[r²SCAN] Ga4AlP5 (space group I-4) (remark: doubtful): electron effective mass = 0.33 m_e